First-principles data

* Fe8PtNi3 [P-3m1], +0.75% uniaxial strain along [0001]: DFT-PBEsol cell length a 2.539 angstrom, c lattice constant 25.01 angstrom, density 9.728 g/cc, mean NN distance 2.500 angstrom, d$_{min}$(Fe–first shell) 2.487 angstrom, longest Fe bond length in the first coordination shell 2.690 angstrom
* LaYH$_{6}$O$_{6}$ [P$\bar{6}$, no. 174], in the YInH$_{6}$O$_{6}$ lattice: DFT-HSE06 calculated direct gap E$_{g}$,dir 5.767 eV